DFT results

- rutile germanium dioxide, W interstitial defect (W_{i}): DFT-r2SCAN (remark: the guest may have taken a host atom's site; this charge state isn't settled) distance from the W atom to its nearest neighbour, O (charge +6) 1.80 Å, distance from the W atom to its nearest neighbour, O (charge +5) 1.84 Å
- HfZrO4 (HZO) in P-1, W interstitial defect (W_{i}), ordered phase of the alloy: DFT-HSE06 distance from the W atom to its nearest neighbour, O (charge 0) 2.10 Å
- HfO2 (hafnium oxide) in Pca21, W incorporated on the Hf sublattice (W_{Hf}): DFT-HSE06 distance from the W atom to its nearest neighbour, O (charge -1) 2.07 Å, displacement of the W atom from the lattice site (charge -1) 0.31 Å, distance from the W atom to its nearest neighbour, O (charge -3) 2.03 Å, displacement of the W atom from the lattice site (charge -3) 0.71 Å, distance from the W atom to its nearest neighbour, O (charge -4) 2.02 Å, displacement of the W atom from the lattice site (charge -4) 0.76 Å
- monoclinic zirconia in P21/c, W incorporated on the Zr sublattice (W_{Zr}): DFT-HSE06 distance from the W atom to its nearest neighbour, O (charge -1) 2.04 Å, displacement of the W atom from the lattice site (charge -1) 0.12 Å
- rutile titanium dioxide in P42/mnm, W interstitial defect (W_{i}): DFT-HSE06 (remark: the guest may have taken a host atom's site; this charge state isn't settled) distance from the W atom to its nearest neighbour, O (charge +6) 1.78 Å, distance from the W atom to its nearest neighbour, O (charge +4) 1.84 Å